Simulation summary

- FeOBr (P2/c), neutral O vacancy, 24-atom cell, from the pure elements: hybrid DFT (HSE06) (remark: doubtful: it includes the strain energy of another functional's geometry) formation enthalpy 3.48 eV